DFT results

Crystal, Space group, Case, Method, Remark, Result, measured
Zn4Cd2S5Se, Cm, -, MN15, -, theoretical max. energy gap near EF 3.601 eV; theoretical E_LUMO − E_HOMO 3.601 eV, -
Mn3MoCr2Fe6, Immm, -, PET-OMat-S (machine-learned potential), -, average volume per atom 11.7 A^3/atom, -
Al3CuCo2, P4/mmm, -, GGA-PBEsol, "doubtful: the average over energy may be far from the value at the Fermi level itself, and can even change the other way", density of electronic states g(E) within roughly 0.4 eV on either side of the Fermi level 0.414 states/eV per atom, -
Ga6P4AsSb, Pm, "neutral P vacancy (site 2 of 4), 24-atom cell, from the pure elements", HSE06, doubtful: it includes the strain energy of another functional's geometry, formation enthalpy 3.42 eV, -
Ba2SrAg, Pnma, "(010) surface, 11.1 Å film", HSEsol, -, density of electronic states g(E) within roughly 0.2 eV on either side of the Fermi level 1.130 states/eV per atom, -
MoO3-II, P21/m, "Pt substituting for Mo, 12.5% Pt", EV93, -, theoretical E_LUMO − E_HOMO 0.298 eV, -
Cs2ScCoBr6, P-3m1, "neutral Br vacancy, 30-atom cell, from the pure elements", SevenNet-0 (machine-learned potential), -, formation enthalpy 2.74 eV, -
InAg2Au3, Pmmn, -, PET-MAD-S 1.6 (machine-learned potential), -, "G_Hill 18.79 GPa; Young's modulus (Voigt–Reuss–Hill average) 52.88 GPa; Poisson's ratio (Voigt–Reuss–Hill average) 0.407; speed of sound (longitudinal, polycrystalline) 2.933 km/s; transverse acoustic velocity vT in polycrystalline form 1.160 km/s; Debye temperature from elastic wave velocities 148.6 K", -
Hg2CdSe2Te, Cmc2_1, "(110) slab, 19.8 Å film", GGA-PBEsol, -, valence band maximum below the vacuum level 5.18 eV, -
SnPb4Te5, I4/mmm, -, GGA-PBEsol, -, hole conductivity effective mass (directional harmonic mean) 0.102 m_0; G_Hill 27.84 GPa; Young's modulus (Voigt–Reuss–Hill average) 69.30 GPa; second-order elastic constant C11 81.22 GPa; second-order elastic constant C12 50.68 GPa, -
TaHf5C6, -, "(010)-oriented film, about 15 Å thick ({110} on the underlying cubic axes), with B for the outermost C", GGA-PBEsol, -, average nearest-neighbor distance ⟨dNN⟩ 2.166 Å; geometric thickness (center to center of the outermost atoms) 13.59 Å; substituent–host nearest-neighbor distance in the film 2.290 Å, -
Pt5W, R32, -, EAM (force field), -, K0 229 GPa, -
lead dioxide, Pnma, "(100) slab, 4.1 Å film", MS-B86bl, doubtful: it includes the strain energy of another functional's geometry, surface energy σ 0.34 J/m2, -
Fe3Sn4, C2/m, "neutral Sn interstitial, 28-atom cell, Fe-rich", PET-OMat-S (machine-learned potential), -, formation enthalpy 1.66 eV, -
Mg2YAg, F-43m, "(110) surface, 9.9 Å film", r²SCAN, -, density of electronic states g(E) within roughly 0.2 eV on either side of the Fermi level 0.683 states/eV per atom, -
Zn3CuIr2, P2/m, -, PET-OMAD-S (machine-learned potential), -, K0 187 GPa, -
RbCs3Ge2Cl6Br2, Amm2, -, rSCAN, doubtful: it includes the strain energy of another functional's geometry, mixing energy relative to Cs2GeCl3Br and Rb2GeCl3Br in the I4mm structure -0.551 meV per atom, -
AlPd6, R-3, -, r²SCAN-L, -, theoretical bandgap energy 0.00 eV, -
Na2KSb, Fm-3m, "(110) slab, 13.6 Å film", HISS, -, theoretical bandgap energy 1.14 eV, "Na2KSb (cubic, Fm-3m): band gap = 1.0 eV (p-type photocathode)"
GeSiCSn, Pm, -, r²SCAN, -, density of electronic states g(E) within roughly 0.4 eV on either side of the Fermi level 0.136 states/eV per atom, -
HgTl2Br4, C2/m, -, r²SCAN, -, average volume per atom 34.9 A^3/atom, -
NiMnSrAs2, I-4m2, -, r²SCAN, -, a-axis length 4.017 Å; length of lattice vector c 12.28 Å, -
MoWNb2Se8, P-6m2, -, r²SCAN+D3(BJ), -, a-axis length 3.377 Å; length of lattice vector c 25.84 Å, -
Mo3Nb2Si10, Fmmm, -, optB88-vdW, -, theoretical bandgap energy 0.00 eV, -
GaAlIn2Se3Te, Pm, -, r²SCAN+D3(BJ), doubtful, me* 0.18 m_0, -
HfTa2WC4, Cm, -, vdW-DF-cx, -, density of electronic states g(E) within roughly 0.4 eV on either side of the Fermi level 0.316 states/eV per atom, -
Cu6Pd6Ca, C2/m, "neutral Vac_{Pd} defect (site 1 of 3), 26-atom cell, from the pure elements", HSE06, doubtful: it includes the strain energy of another functional's geometry, formation enthalpy 1.41 eV, -
KTeOF3, P2_1, "neutral Vac_{F} defect (site 1 of 3), 24-atom cell", r²SCAN+D4, -, net magnetic moment of the simulation cell (spin only) 1 μ_B; largest atomic spin magnetic moment 0.127 μ_B, -
ordered W0.625Mo0.375, R32, "(10-10) slab, 8.2 Å film", optB88-vdW, -, density of electronic states g(E) within roughly 0.2 eV on either side of the Fermi level 1.002 states/eV per atom, -
BiScSr2O6, R-3, -, r²SCAN, -, average volume per atom 13.9 A^3/atom, -
Ta2MgSe4, Pnnm, -, r²SCAN, -, Debye temperature from elastic wave velocities 303.3 K, -
Mo2TaTi, P4mm, "neutral Mo_{Ti} defect, 32-atom cell", HSE06, -, density of electronic states g(E) within roughly 0.4 eV on either side of the Fermi level 0.751 states/eV per atom, -